Calculated properties

When F at the grain boundary of a Σ3 (112)[1-10] symmetric tilt bicrystal of fcc Al (solute coverage of 1.28 nm⁻²) is calculated with r2SCAN (remark: this method missed its lab check), the ΔE_seg of the lowest-energy segregation site vs. the most stable bulk Al site (negative = favourable) is -0.53 eV.